Computed values

Q: What does B3LYP-D4/C-PCM give for the second transition state in the aqueous cleavage of the Sn-O bond of Sn(OH)3-OSi(OH)3 (a cluster model of a silicate of Sn) by HF2⁻ (3 further explicit waters, etchant at 1 mol/L, a path on which the metal first binds the new group; at this point: Sn-F forms and 2 H transfers)?
A: The internuclear distance of the scissile Sn–O bond to the leaving group is 2.048 Å, the magnitude of the imaginary wavenumber is 72 cm-1, the interatomic distance r(Sn-F) for the developing bond is 3.139 Å and the angle θ between the incipient bond and the bond to the leaving group (LG) is 85 °.

Task: estimate the B3LYP-D4/C-PCM result for the intermediate in the aqueous cleavage of the Sn-O bond of Sn(OH)3-OIn(OH)2(H2O) (a cluster model of an oxide of In, Ga, Zn or Sn, such as IGZO or ITO) by H2O2 (keeping its O-O bond) (3 further explicit waters, etchant at 1 mol/L, a path on which the metal first binds the new group; at this point: with the bond whole and a new group other than water on the metal).
Answer: internuclear distance of the scissile Sn–O bond to the leaving group 2.146 Å

Q: What does B3LYP-D4/C-PCM give for the first transition state in the aqueous cleavage of the Sn-O bond of Sn(CH3)2(OH)-OSn(OH)2CH3 (a cluster model of a tin-oxo resist) by HF2⁻ (3 further explicit waters, etchant at 1 mol/L, a path on which the metal first binds the new group; at this point: Sn-F forms and H transfer)?
A: The internuclear distance of the scissile Sn–O bond to the leaving group is 2.022 Å, the magnitude of the imaginary wavenumber is 66 cm-1, the interatomic distance r(Sn-F) for the developing bond is 2.892 Å and the angle θ between the incipient bond and the bond to the leaving group (LG) is 73 °.